First-principles data

r2SCAN+rVV10 gives a parallel bilayer of WSe2 sliding from AbA BcB to AbA CaC stacking (under a vertical pressure of 4 GPa, sites lettered from the bottom, anions in capitals) (remark: this method missed its lab check) a Frenkel–Kontorova width of a shear-type domain wall of 2.75 nm.

optB86b-vdW gives an antiparallel-stacked HfS$_{2}$ bilayer (interlayer sliding, AbC AcB → AbC BaC) (at -4% biaxial strain, sites lettered from the bottom, anions in capitals) (remark: the same calculation in r2SCAN+rVV10 missed its lab check; sensitive to the choice of valence shells) a Frenkel–Kontorova width of a shear-type domain wall of 4.94 nm.

DFT (LDA) predicts that R-stacked bilayer BN switching from Ab Bc to Ab Ca stacking by interlayer sliding (at -2% biaxial strain, sites lettered from the bottom, anions in capitals) (remark: the same calculation in r2SCAN+rVV10 missed its lab check) has a Frenkel–Kontorova width of a shear-type domain wall of 6.74 nm.

rev-vdW-DF2 predicts that an antiparallel-stacked HfSe$_{2}$ bilayer (interlayer sliding, AbC AcB → AbC BaC) (at +4% biaxial strain, sites lettered from the bottom, anions in capitals) (remark: the same calculation in r2SCAN+rVV10 missed its lab check; sensitive to the choice of valence shells) has a Frenkel–Kontorova width of a shear-type domain wall of 4.29 nm.